DFT results

We ran ωB97M-V without VV10//ωB97X-D3(BJ) on gaseous HfClBr (name: bromochlorohafnium) (remark: not checked against measurements; spin-contaminated) and found that its mean static electronic polarizability ⟨α⟩ is 13.5 Å^3.

We ran ωB97M-V without VV10//ωB97X-D3(BJ) on gaseous RuF2(CO)2 (name: dicarbonyldifluororuthenium) (remark: not checked against measurements; a ground state's spin is unsure) and found that its mean static electronic polarizability ⟨α⟩ is 9.08 Å^3.

When gaseous CBrI2 (name: bromodiiodomethyl radical) is calculated with ωB97M-V without VV10//ωB97X-D3(BJ) (remark: not checked against measurements), the mean static electronic polarizability ⟨α⟩ is 15.5 Å^3.

When gaseous InCl2(NMe3) (name: dichloro(trimethylamine)indium) is calculated with ωB97M-V without VV10//ωB97X-D3(BJ) (remark: not checked against measurements), the mean static electronic polarizability ⟨α⟩ is 17.6 Å^3.

We ran ωB97M-V without VV10//ωB97X-D3(BJ) on gaseous SiH2F (name: fluorosilyl radical) (remark: not checked against measurements) and found that its mean static electronic polarizability ⟨α⟩ is 4.71 Å^3.

We ran ωB97M-V without VV10//ωB97X-D3(BJ) on gaseous InFBr2 (name: dibromofluoroindium) (remark: not checked against measurements) and found that its mean static electronic polarizability ⟨α⟩ is 11.5 Å^3.

When gaseous Ti(NEt2) (name: (diethylamido)titanium) is calculated with ωB97M-V without VV10//ωB97X-D3(BJ) (remark: not checked against measurements; a ground state's spin is unsure), the mean static electronic polarizability ⟨α⟩ is 24.4 Å^3.

When gaseous Mg(OH)2 (name: dihydroxomagnesium) is calculated with ωB97M-V without VV10//ωB97X-D3(BJ) (remark: not checked against measurements), the mean static electronic polarizability ⟨α⟩ is 4.35 Å^3.

When gaseous WF3Cl2 (name: dichlorotrifluorotungsten) is calculated with ωB97M-V without VV10//ωB97X-D3(BJ) (remark: not checked against measurements), the mean static electronic polarizability ⟨α⟩ is 10.6 Å^3.

We ran ωB97M-V without VV10//ωB97X-D3(BJ) on gaseous Ge2H4 (name: digermene) (remark: not checked against measurements) and found that its mean static electronic polarizability ⟨α⟩ is 12.3 Å^3.

When gaseous Cr(CO)5 (name: pentacarbonylchromium) is calculated with ωB97M-V without VV10//ωB97X-D3(BJ) (remark: not checked against measurements), the mean static electronic polarizability ⟨α⟩ is 16.8 Å^3.

When gaseous TaEtCl4 (name: tetrachloro(ethyl)tantalum) is calculated with ωB97M-V without VV10//ωB97X-D3(BJ) (remark: not checked against measurements), the mean static electronic polarizability ⟨α⟩ is 18.8 Å^3.